First-principles data

crystal	symmetry	theory	result
Al$_{3}$IrMo	P$\bar{3}$m1	r²SCAN	D$_{calc}$ 8.01 g/cm3; energy above the convex hull of competing phases 88 meV atom⁻¹; atomisation energy per atom 5.27 eV atom⁻¹; density of states at the Fermi level 0.25 per eV per atom
GaNiTe$_{2}$	P3m1	r2SCAN+rVV10	D$_{calc}$ 6.80 g/cm3; energy above the convex hull of competing phases 42 meV atom⁻¹; atomisation energy per atom 3.53 eV atom⁻¹; density of states at the Fermi level 0.43 per eV per atom
LiNbFeGa	F-43m	PBEsol	D$_{calc}$ 7.30 g/cm3; energy above the convex hull of competing phases 98 meV atom⁻¹; density of states at the Fermi level 0.47 per eV per atom
Cu$_{2}$SrO$_{3}$	Cmmm	r2SCAN+U	D$_{calc}$ 5.50 g/cm3; energy above the convex hull of competing phases 10 meV atom⁻¹
TiLaAs$_{2}$	Pnma	r2SCAN+rVV10	D$_{calc}$ 6.09 g/cm3; energy above the convex hull of competing phases 96 meV atom⁻¹; atomisation energy per atom 5.18 eV atom⁻¹; density of states at the Fermi level 0.46 per eV per atom
ZnAl3O5	P6322	r²SCAN	D$_{calc}$ 4.02 g/cm3; energy above the convex hull of competing phases 158 meV atom⁻¹; atomisation energy per atom 5.75 eV atom⁻¹
InMg$_{2}$C	Cmmm	r²SCAN	D$_{calc}$ 4.01 g/cm3; energy above the convex hull of competing phases 221 meV atom⁻¹; atomisation energy per atom 3.24 eV atom⁻¹; density of states at the Fermi level 0.21 per eV per atom
TiY$_{2}$BaO$_{6}$	R3	r²SCAN	D$_{calc}$ 5.57 g/cm3; energy above the convex hull of competing phases 67 meV atom⁻¹; atomisation energy per atom 6.77 eV atom⁻¹
Mo$_{2}$Y$_{5}$O$_{12}$	C2/m	r2SCAN+rVV10	D$_{calc}$ 5.54 g/cm3; energy above the convex hull of competing phases -32 meV atom⁻¹; atomisation energy per atom 6.98 eV atom⁻¹
FeScAlVN4	R3m	r²SCAN	D$_{calc}$ 4.74 g/cm3; energy above the convex hull of competing phases 162 meV atom⁻¹; atomisation energy per atom 5.68 eV atom⁻¹; density of states at the Fermi level 0.17 per eV per atom
Cr$_{3}$Ti$_{3}$GeSiSb	P$\bar{6}$	r²SCAN	D$_{calc}$ 6.13 g/cm3; atomisation energy per atom 4.39 eV atom⁻¹; density of states at the Fermi level 0.346 per eV per atom
In$_{3}$SbS$_{4}$	P$\bar{4}$m2	r2SCAN+rVV10	D$_{calc}$ 5.12 g/cm3; energy above the convex hull of competing phases 58 meV atom⁻¹; atomisation energy per atom 3.49 eV atom⁻¹; density of states at the Fermi level 0.10 per eV per atom